First-principles data

At the r2SCAN+rVV10 level, Ta10Te5Se13 in Cm (remark: with most of the surface rearranged) shows a mean surface energy of the equilibrium morphology of 0.66 J m-2, a Wulff area fraction of the main facet family of 40 %, a particle flatness (Wulff model) of 2.11, an elongation of the Wulff shape of 1.05, a sphericity (Wulff construction) of 0.84 and an energy of formation of a 5 nm nanocrystal of -0.633 eV atom⁻¹.